Computed values

| Compound | Space group | Method | Atomic volume [Å³ per atom] |
|---|---|---|---|
| TaNbZr₂Ti₄As₄ | Amm2, no. 38 | r²SCAN | 16.9 |
| Tm₃PbGe | Pm3̄m, no. 221 | GGA-PBEsol | 31.2 |